Computed values

Be6Zn4Ge3Si7N20 (No. 7) | HSE06 hybrid DFT | formation energy from the elements: -0.91 eV per atom
Ta3W2Ni4 (R-3m) | r2SCAN meta-GGA | vF (rms): 1.74 10⁵ m/s | intraband plasma frequency for a-axis polarisation: 1.98 eV | plasma energy along the b direction: 1.98 eV | plasma frequency ωp along c: 2.50 eV
ZnBeSi2N4 (Pc) | r²SCAN+rVV10 | formation energy from the elements: -1.21 eV per atom
Fe3Mn2O2 (No. 139) | r2SCAN meta-GGA | shear modulus G: 71 GPa | modulus of elasticity: 179 GPa
Pd2La2O7 (No. 227) | r2SCAN meta-GGA | average volume per atom: 13.2 Å3/atom
Ta3Ru8Al5 (I4/mmm) | r2SCAN meta-GGA | formation energy from the elements: -0.81 eV per atom
TaGaO4 (No. 60), (111) surface | r2SCAN meta-GGA | E_surf: 1.26 J/m2
Ta4TiAlLa4TlO20 (No. 2), (001) surface | r2SCAN meta-GGA | E_surf: 0.08 J/m2
MoV2TiO10 (No. 75) | r²SCAN+U | B0: 37 GPa
BeTe (No. 216), (110) surface, slab: large | the study of adsorption in HSE06 (starting from r²SCAN's structures) (remark: at this coverage) | HSE06 adsorption energy of H: 1.53 eV
Ga2In3RbO8 (No. 166) | r2SCAN meta-GGA | mass per unit volume: 6.55 g/cm3 | cohesive energy: 4.48 eV per atom
Zr2O3 (P-4m2) | r2SCAN meta-GGA | B0: 248 GPa
SnSr4TeSe (No. 24) | r²SCAN+rVV10 | shear modulus G: 18 GPa | modulus of elasticity: 45 GPa
Cu6PtO8 (Immm), (011) surface | r2SCAN meta-GGA | E_surf: 0.99 J/m2
LaNiZn (P-62m) | GGA-PBEsol | shear modulus G: 28 GPa | modulus of elasticity: 76 GPa
Lu2MgZrN4 (I4/mmm) | r2SCAN meta-GGA | calculated minimum direct band gap: 0.53 eV